Simulation summary

Calculations on a film of hexagonal BN(0001) on cubic GaN(110) with r²SCAN+rVV10 yield an interfacial work of separation of 0.569 J/m², a shortest interfacial contact distance of 1.62 Å and an interface dipole barrier of -0.155 eV.
Calculations on RbBr(100) on a RbTmO<sub>2</sub>(0001) substrate with r²SCAN+rVV10 with HSE06 band edges (remark: 4f levels left out) yield an E<sub>v</sub>(RbBr) - E<sub>v</sub>(RbTmO<sub>2</sub>) of -4.20 eV and an E<sub>c</sub>(RbBr) - E<sub>c</sub>(RbTmO<sub>2</sub>) of -3.96 eV.